ωB97X-D3(BJ) predicts that the transition state of the gas-phase ligand exchange MoBr4 + AlH3 → MoHBr3 + AlH2Br (triplet path) has a summed atomic spin populations Σρ_spin of the reactant 1 fragment of 1.97.
ωB97X-D3(BJ) gives the reactant complex of the gas-phase reaction CoCp(CO) + B(OH)(OSiH3)2 → CoH(OB(OSiH3)2)Cp(CO) (triplet; second reactant: a molecular model of boron's hydroxyl; surface modeled: silica) a summed atomic spin populations Σρ_spin of the reactant 1 fragment of 1.91.
ωB97X-D3(BJ) gives the product complex of the gas-phase ligand exchange Cu(acac)2 + SiH2Cl2 → CuH(acac) + SiHCl2OC(CH3)(CHC(CH3)(O)) (doublet; acac: acetylacetonate) a summed atomic spin populations Σρ_spin of the reactant 1 fragment of 0.76.
ωB97X-D3(BJ) gives the transition state of the gas-phase abstraction Cu(iPr-amd) + CH3 → Cu(CH3CH(CH2)NC(CH3)NCH(CH3)CH3) + CH4 (doublet path; iPr-amd: N,N'-diisopropylacetamidinate) a summed atomic spin populations Σρ_spin of the reactant 1 fragment of 0.66.
ωB97X-V gives the transition state for WCl<sub>5</sub> + Si(NH<sub>2</sub>)<sub>4</sub> → W(NHSi(NH<sub>2</sub>)<sub>3</sub>)Cl<sub>4</sub> + HCl in the gas phase (doublet path, step 2 of 2; second reactant: a molecular model of an amino group; surface modeled: silicon nitride) (remark: another of the model's groups binds in the highest saddle, which may lie too low) a summed atomic spin populations Σρ_spin of the reactant 1 fragment of 0.96.
ωB97X-D3(BJ) predicts that the product-complex minimum on the gas-phase potential energy surface for MoOF<sub>4</sub> + Si(NH<sub>2</sub>)<sub>3</sub> → MoOF<sub>3</sub> + SiF(NH<sub>2</sub>)<sub>3</sub> (doublet; second reactant: a molecular model of a K centre, which is a threefold Si with an unpaired electron; surface modeled: silicon nitride) has a summed atomic spin populations Σρ_spin of the reactant 1 fragment of 0.98.
ωB97X-D3(BJ) predicts that the transition state of the gas-phase abstraction Co(tmeda)Cl2 + CH3 → Co(tmeda)Cl + CH3Cl (triplet path; tmeda: tetramethylethylenediamine) has a summed atomic spin populations Σρ_spin of the reactant 1 fragment of 2.02.
ωB97X-D3(BJ) gives the entrance-channel complex of the gas-phase HfCl<sub>4</sub> + Si(NH<sub>2</sub>)<sub>3</sub> → HfCl<sub>3</sub> + SiCl(NH<sub>2</sub>)<sub>3</sub> reaction (doublet; second reactant: a molecular model of a K centre, which is a threefold Si with an unpaired electron; surface modeled: silicon nitride) a summed atomic spin populations Σρ_spin of the reactant 1 fragment of 0.02.